DFT results

4H-silicon carbide, N interstitial neighboring a F substitutional on C / r2SCAN (remark: F_C–N_i can rearrange into a lower defect; N_i can rearrange into a lower defect) / E_bind ((F_C–N_i)⁺¹ formed from F_C⁺¹ + N_i⁰, energy cost of separating the pair): 4.16 eV
zinc blende gallium phosphide, P-site vacancy neighboring a Te substitutional on P / HSE06 (remark: Te_P–v_P can rearrange into a lower defect; v_P can rearrange into a lower defect) / E_bind ((Te_P–V_P)⁺² formed from Te_P⁺¹ + V_P⁺¹, energy cost of separating the pair): 0.14 eV / E_bind ((Te_P–V_P)⁰ formed from Te_P⁺¹ + V_P⁻¹, energy cost of separating the pair): 0.83 eV
hexagonal La2O3 [P-3m1], Hf on La's site next to Y on La's site / r2SCAN / E_bind ((Hf_La–Y_La)⁺¹ formed from Hf_La⁺¹ + Y_La⁰, energy cost of separating the pair): 0.17 eV
β-silicon nitride [#176], Mg substitutional on Si neighboring a Ge substitutional on Si / r2SCAN (remark: Ge_Si–Mg_Si(-4) has rearranged away from the named sites; some electrons of Ge_Si–Mg_Si(-4) may be the host's own; Ge_Si–Mg_Si(-4) may not be converged) / E_bind ((Ge_Si–Mg_Si)⁻⁴ formed from Ge_Si⁻² + Mg_Si⁻², energy cost of separating the pair): -1.32 eV
o-hafnium oxide [#29], H interstitial neighboring a Hf-site vacancy / HSE06 (remark: v_Hf can rearrange into a lower defect) / E_bind ((V_Hf–H_i)⁻¹ formed from V_Hf⁻² + H_i⁺¹, energy cost of separating the pair): 1.89 eV
cubic Y2O3 [Ia-3], N on O's site next to interstitial H / HSE06 / E_bind ((N_O–H_i)⁺⁴ formed from N_O⁺³ + H_i⁺¹, energy cost of separating the pair): -0.64 eV / E_bind ((N_O–H_i)⁺³ formed from N_O⁺² + H_i⁺¹, energy cost of separating the pair): -0.40 eV / E_bind ((N_O–H_i)⁰ formed from N_O⁻¹ + H_i⁺¹, energy cost of separating the pair): 1.85 eV / E_bind ((N_O–H_i)⁻² formed from N_O⁻¹ + H_i⁻¹, energy cost of separating the pair): -0.24 eV
wurtzite AlN [P63mc], Zn on Al's site next to Zr on Al's site / HSE06 / E_bind (Fermi level at the valence band maximum, energy cost of separating the pair): 0.04 eV / E_bind (Fermi level in the middle of the gap, energy cost of separating the pair): 0.65 eV / E_bind (Fermi level at the conduction band minimum, energy cost of separating the pair): -0.15 eV / E_bind (neutral defects, energy cost of separating the pair): 4.34 eV
monoclinic zirconia [#14], Sr substitutional on Zr neighboring a Ga substitutional on Zr / r2SCAN (remark: the host may rearrange around Ga_Zr–Sr_Zr(-1); the host may rearrange around Sr_Zr(0)) / E_bind ((Ga_Zr–Sr_Zr)⁻¹ formed from Ga_Zr⁻¹ + Sr_Zr⁰, energy cost of separating the pair): 1.43 eV